According to CCSD(T) with measured sublimation enthalpies, the reaction Ir(CH2CHCH2)(CO)3(g) + 7/4 O2(g) → Ir(s) + CH2CCH2(g) + 3 CO2(g) + 1/2 H2O(g) has an enthalpy change of the reaction at 298 K of -7.36 eV. At the CCSD(T) with measured sublimation enthalpies level, the reaction NiCp2(g) + 43/4 O2(g) → Ni(s) + 10 CO2(g) + 7/2 H2(g) + 3/2 H2O(g) shows an enthalpy change of the reaction at 298 K of -47.14 eV. According to ωB97M-V with measured sublimation enthalpies, the reaction Cu(P(CH3)3)Cp(g) + 1/2 HCHO(g) → Cu(s) + CpH(g) + P(CH3)3(g) + 1/2 CO(g) (remark: this method missed its lab check) has an enthalpy change of the reaction at 298 K of -0.23 eV. According to CCSD(T) with measured sublimation enthalpies, the reaction WOF4(g) + SiH(CH3)3(g) → W(s) + SiF4(g) + CO(g) + H2(g) + 2 CH4(g) has an enthalpy change of the reaction at 298 K of -2.37 eV. At the ωB97M(2) with measured sublimation enthalpies and rev-vdW-DF2's formation energy of the solid level, the reaction Sc(Me-amd)Cp2(g) + SiH3CH3(g) → ScSi(s) + 5/2 CpH(g) + 3/2 HCN(g) + 9/4 H2(g) + 1/4 N2(g) + CH4(g) (Me-amd: N,N'-dimethylacetamidinate) (remark: the same calculation in ωB97M-V missed its lab check) shows an enthalpy change of the reaction at 298 K of 4.98 eV.